| crystal | system | theory | remark | result |
|---|---|---|---|---|
| interstitial In near the a-SiO2/a-InGaZnO4 interface (model 2) | 0.6 Å inside a-SiO2 from interface 1, O coordination number 6 (q = +3) and 6 (q = +1) | hybrid DFT (HSE06) | one site in one model | net spin moment, q = +1 0.00 Bohr magnetons; shortest bond distance from the In atom, to a neighbouring O, charge state +1 2.122 Å; intrinsic atomic orbital (IAO) partial charge of In in charge state +1 1.26 e |
| silicon vacancy (V_Si) in the vicinity of the Si(111)-SiO2 interface | 4.0 Å into the Si from interface 1, at a site bonded to 4 Si | hybrid DFT (HSE06) | one site in one model | net spin moment, q = +1 1 Bohr magnetons; minimum Si–Si distance across the vacancy (q = +1) 2.79 Å; maximum Hirshfeld spin moment on a single atom (Si), charge state +1 0.37 Bohr magnetons |
| (V_O + S) near the interface of amorphous SiO2 with overlying orthorhombic Hf0.5Zr0.5O2(100) | 0.3 Å beyond interface 1, inside orthorhombic Hf0.5Zr0.5O2 | hybrid DFT (HSE06) | one site in one model; the passivant doesn't stay bonded at the defect; its depth differs with its charge | net spin moment, q = +6 0.00 Bohr magnetons; shortest bond distance from the S atom, to a neighbouring O, charge state +6 1.468 Å; intrinsic atomic orbital (IAO) partial charge of S in charge state +6 1.68 e |
| regular Si atom (as a self-trapping site) near the interface of amorphous HfO2 on amorphous SiO2 | layer: amorphous SiO2, distance from interface 1: 2.9 Å, bonded atoms: 4 O | hybrid DFT (HSE06) | one site in one model | net spin moment, q = -2 0.00 Bohr magnetons |
| a Si dangling bond (backed by three N) with added SH near the interface of Si3N4 on the polar faces of GaN | 5.1 Å into the amorphous Si3N4 from interface 2, the N face, (000-1), of GaN against Si3N4 | hybrid DFT (HSE06) | one site in one model; the defect moves or rebonds away from this site | net spin moment, q = +1 1 Bohr magnetons; maximum Hirshfeld spin moment on a single atom (N), charge state +1 0.66 Bohr magnetons |
| O vacancy close to the SiO2/Al0.25Ga0.75N interface for the two polar orientations of Al0.25Ga0.75N | d = 1.0 Å into a-SiO2 from the metal-polar (0001) Al0.25Ga0.75N interface (#1), site coordinated by 1 Al and 1 Si | hybrid DFT (HSE06) | one site in one model | net spin moment, q = +2 0.00 Bohr magnetons; minimum Si-Al distance across the vacancy (q = +2) 5.16 Å |
| a regular As-As bond with added N near the interface of Al2O3 on As-terminated In0.5Ga0.5As(001) | 1.2 Å into the In0.5Ga0.5As from interface 1, the upper As-terminated (001) face of In0.5Ga0.5As against Al2O3 | hybrid DFT (HSE06) | one site in one model | net spin moment, q = +1 0.00 Bohr magnetons; shortest bond distance from the N atom, to a neighbouring Al, charge state +1 1.826 Å; intrinsic atomic orbital (IAO) partial charge of N in charge state +1 -0.96 e |
| N on O's site near the interface of amorphous Al2O3 on amorphous InGaZn4O7 | 2.2 Å into the amorphous InGaZn4O7 from interface 1, at a site bonded to 4 Zn | hybrid DFT (HSE06) | one site in one model | net spin moment, q = +3 2 Bohr magnetons; shortest bond distance from the N atom, to a neighbouring O, charge state +3 1.222 Å; intrinsic atomic orbital (IAO) partial charge of N in charge state +3 -0.42 e; maximum Hirshfeld spin moment on a single atom (N), charge state +3 0.92 Bohr magnetons |
| substitutional O at the C site near the interface between SiO2 and the polar faces of 4H-SiC | SiO2/4H-SiC(000-1) (C face) interface 2, site in the 4H-SiC 6.2 Å from the interface, 4 Si neighbours | hybrid DFT (HSE06) | one site in one model | net spin moment, q = 0 0.00 Bohr magnetons; shortest bond distance from the O atom, to a neighbouring Si, charge state 0 1.662 Å; intrinsic atomic orbital (IAO) partial charge of O in charge state 0 -0.89 e |
| interfacial O-vacancy–NH complex at the Al2O3/Si(001) heterojunction | 0.2 Å inside the amorphous Al2O3 layer from interface 1, the top (001) Si face | hybrid DFT (HSE06) | one site in one model | net spin moment, q = 0 0.00 Bohr magnetons |
| Ga dangling bond (backed by three N) with added NH2 near the interface of HfO2 on GaN(0001) | d = 0.7 Å into GaN, interface 1: Ga-polar GaN(0001)/HfO2 | hybrid DFT (HSE06) | one site in one model; the passivant also bonds to other atoms; its depth differs with its charge | net spin moment, q = +2 0.00 Bohr magnetons |
| free-standing graphene with a 16-atom hole (four rings, fused as in pyrene) whose 10 rim atoms are replaced by O | sheet supercell with 112 atoms | r2SCAN+rVV10 | - | total spin magnetic moment 0.00 Bohr magnetons; radius of the widest straight channel through the sheet (to the nuclei) 3.94 Å; out-of-plane buckling 0.00 Å; largest displacement of an atom as the defect relaxes 0.09 Å |
| O vacancy near the interface in Hf0.5Zr0.5O2/SiO2/Si(001) | 0.2 Å into the Si from interface 4, the lower (001) face of Si against SiO2, at a site bonded to 2 Si | hybrid DFT (HSE06) | one site in one model | net spin moment, q = 0 0.00 Bohr magnetons; minimum Si–Si distance across the vacancy (q = 0) 2.54 Å |
| one O2 molecule on free-standing monolayer 1H-MoS2 with two S vacancies, one in each face and as close as they can be | in its physisorption well | RPBE-D3(0) on r2SCAN+rVV10 geometries | the molecule can also react with the sheet | total spin magnetic moment 2 Bohr magnetons |
| interstitial O near the a-HfO2/a-In2O3 interface | layer: amorphous In2O3, distance from interface 2: 5.0 Å, bonded atoms: 2 In + 1 O (charge +2), 3 In (charge -2) | hybrid DFT (HSE06) | one site in one model | net spin moment, q = -2 0.00 Bohr magnetons; shortest bond distance from the O atom, to a neighbouring In, charge state -2 2.122 Å; intrinsic atomic orbital (IAO) partial charge of O in charge state -2 -0.83 e |
| interstitial In near the a-Al2O3/a-InGa3Zn2O8 interface | 4.9 Å inside a-Al2O3 from interface 2, O coordination number 5 (q = +3) and 2 (q = +1) | hybrid DFT (HSE06) | one site in one model; the defect moves or rebonds away from this site | net spin moment, q = +1 0.00 Bohr magnetons; shortest bond distance from the In atom, to a neighbouring O, charge state +1 2.203 Å; intrinsic atomic orbital (IAO) partial charge of In in charge state +1 0.66 e |
| V_O near the interface of amorphous Al2O3 deposited on monolayer WSe2 | layer: amorphous Al2O3, distance from interface 2: 4.9 Å, bonded atoms: 3 Al | HSE06+D3(BJ) | one site in one model | net spin moment, q = +1 1 Bohr magnetons; minimum Al–Al distance across the vacancy (q = +1) 3.07 Å; maximum Hirshfeld spin moment on a single atom (Al), charge state +1 0.40 Bohr magnetons |
| Si dangling bond (backed by two Si and one Ge) with added Cl near the interface of HfO2/SiO2 on Si0.5Ge0.5(001) strained to Si | interface 1 (upper (001) face of Si0.5Ge0.5 under SiO2), 0.6 Å into Si0.5Ge0.5 | hybrid DFT (HSE06) | one site in one model | net spin moment, q = 0 0.00 Bohr magnetons; shortest bond distance from the Cl atom, to a neighbouring Si, charge state 0 2.069 Å; intrinsic atomic orbital (IAO) partial charge of Cl in charge state 0 -0.28 e |
| V_As near the Al0.25Ga0.75As/GaAs(001) interface, with the Al0.25Ga0.75As pseudomorphic | z = 7.8 Å into Al0.25Ga0.75As, with z = 0 at interface 2, site surrounded by 1 Al and 3 Ga nearest neighbours | hybrid DFT (HSE06) | one site in one model | net spin moment, q = +3 0.00 Bohr magnetons; minimum Al-Ga distance across the vacancy (q = +3) 4.88 Å |
| (V_N + F) near the interface of polar-oriented Al0.25Ga0.75N with overlying Si3N4 | 1.2 Å inside a-Si3N4, from interface 1, the metal face (0001) of Al0.25Ga0.75N against Si3N4 | hybrid DFT (HSE06) | one site in one model | net spin moment, q = +1 1 Bohr magnetons; shortest bond distance from the F atom, to a neighbouring Si, charge state +1 1.666 Å; intrinsic atomic orbital (IAO) partial charge of F in charge state +1 -0.47 e; maximum Hirshfeld spin moment on a single atom (Si), charge state +1 0.46 Bohr magnetons |
| a Si vacancy with added 2 H near the interface of Si3N4 on Si(001) | 1.2 Å into the Si from interface 1 | hybrid DFT (HSE06) | one site in one model | net spin moment, q = -1 1 Bohr magnetons; maximum Hirshfeld spin moment on a single atom (Si), charge state -1 0.41 Bohr magnetons |
| S vacancy decorated with 2 F atoms in the interfacial region of amorphous HfO2 on monolayer WS2 | z = 1.5 Å into the WS2 monolayer, with z = 0 at interface 1 | HSE06+D3(BJ) | one site in one model | net spin moment, q = +1 1 Bohr magnetons; maximum Hirshfeld spin moment on a single atom (O), charge state +1 0.64 Bohr magnetons |
| interstitial In near the a-HfO2/a-In3GaZn2O8 interface | 5.3 Å into the amorphous HfO2 from interface 1, bonded to 6 O at charge +3, bonded to 1 Hf + 4 O at charge +1 | hybrid DFT (HSE06) | one site in one model; the defect moves or rebonds away from this site | net spin moment, q = +2 1 Bohr magnetons; shortest bond distance from the In atom, to a neighbouring O, charge state +2 2.094 Å; intrinsic atomic orbital (IAO) partial charge of In in charge state +2 0.72 e; maximum Hirshfeld spin moment on a single atom (In), charge state +2 0.44 Bohr magnetons |
| substitutional P at the C dangling-bond site (three Si neighbours) near the interface between Al2O3 and 4H-SiC(0001) | 1.1 Å deep in 4H-SiC, interface 2, C-face (000-1) 4H-SiC/Al2O3 | hybrid DFT (HSE06) | one site in one model | net spin moment, q = 0 0.00 Bohr magnetons; shortest bond distance from the P atom, to a neighbouring Si, charge state 0 2.166 Å; intrinsic atomic orbital (IAO) partial charge of P in charge state 0 -0.29 e |
| Fe_Ga + H near the interface of amorphous HfO2 on amorphous InGaZnO4 | within non-crystalline InGaZnO4, 2.9 Å from interface no. 1 | hybrid DFT (HSE06) | one site in one model | net spin moment, q = +1 5 Bohr magnetons; maximum Hirshfeld spin moment on a single atom (Fe), charge state +1 4.18 Bohr magnetons |
| interstitial O near the Ge(001)/Al2O3 interface | 0.6 Å into the Ge from interface 2, the lower (001) face of Ge against Al2O3, bonded to 2 Ge at charge 0, bonded to 1 Al + 2 Ge at charge -2 | hybrid DFT (HSE06) | one site in one model | net spin moment, q = -2 0.00 Bohr magnetons; shortest bond distance from the O atom, to a neighbouring Ge, charge state -2 1.851 Å; intrinsic atomic orbital (IAO) partial charge of O in charge state -2 -0.86 e |
| interstitial oxygen close to the interface of a-HfO2 on 1L MoS2 | 0.0 Å into the monolayer MoS2 from interface 2, bonded to 1 Hf + 1 S at charge 0, bonded to 1 Hf + 1 S at charge -2 | HSE06+D3(BJ) | one site in one model | net spin moment, q = -1 1 Bohr magnetons; shortest bond distance from the O atom, to a neighbouring S, charge state -1 1.557 Å; intrinsic atomic orbital (IAO) partial charge of O in charge state -1 -0.82 e; maximum Hirshfeld spin moment on a single atom (Mo), charge state -1 0.22 Bohr magnetons |
| Si4O5N2/Si(001) | Si dangling bond (backed by three Si, a centre of the Pb family) with B in place of the Si near the interface, Si side of interface 1, d = 0.9 Å | hybrid DFT (HSE06) | one site in one model | net spin moment, q = -1 1 Bohr magnetons; shortest bond distance from the B atom, to a neighbouring Si, charge state -1 2.009 Å; intrinsic atomic orbital (IAO) partial charge of B in charge state -1 -0.79 e; maximum Hirshfeld spin moment on a single atom (B), charge state -1 0.46 Bohr magnetons |
| C on Hf's site near the interface of amorphous HfO2 on amorphous InGaZn4O7 | 1.2 Å into the amorphous HfO2 from interface 1, at a site bonded to 5 O | hybrid DFT (HSE06) | one site in one model | net spin moment, q = +2 0.00 Bohr magnetons; shortest bond distance from the C atom, to a neighbouring O, charge state +2 1.255 Å; intrinsic atomic orbital (IAO) partial charge of C in charge state +2 0.75 e |
| interstitial O near the a-Al2O3/a-InGaZnO4 interface | 1.5 Å into the amorphous InGaZnO4 from interface 2, bonded to 1 In + 2 O at charge +2, bonded to 1 Al + 1 Ga + 1 In + 1 Zn at charge -2 | hybrid DFT (HSE06) | one site in one model; its depth differs with its charge | net spin moment, q = -1 1 Bohr magnetons; shortest bond distance from the O atom, to a neighbouring Al, charge state -1 1.883 Å; intrinsic atomic orbital (IAO) partial charge of O in charge state -1 -0.83 e; maximum Hirshfeld spin moment on a single atom (O), charge state -1 0.65 Bohr magnetons |
| interstitial O atom near the interface of SiO2 with GaN(1-100) | 0.7 Å deep in a-SiO2 from interface 1, coordination 2 Ga + 1 Si (q = +2), 1 Ga + 1 Si (q = -2) | hybrid DFT (HSE06) | one site in one model; the defect moves or rebonds away from this site | net spin moment, q = +1 1 Bohr magnetons; shortest bond distance from the O atom, to a neighbouring Si, charge state +1 1.643 Å; intrinsic atomic orbital (IAO) partial charge of O in charge state +1 -0.81 e; maximum Hirshfeld spin moment on a single atom (N), charge state +1 0.62 Bohr magnetons |
| interstitial H atom near the interface of Al2SiO5 with GaN(0001) | 5.1 Å from interface 2 toward the GaN bulk, N-polar GaN(000-1) in contact with Al2SiO5, +1 charge state bonded to 1 N, -1 charge state bonded to 3 Ga | hybrid DFT (HSE06) | one site in one model | net spin moment, q = +1 0.00 Bohr magnetons; shortest bond distance from the H atom, to a neighbouring N, charge state +1 1.005 Å; intrinsic atomic orbital (IAO) partial charge of H in charge state +1 0.25 e |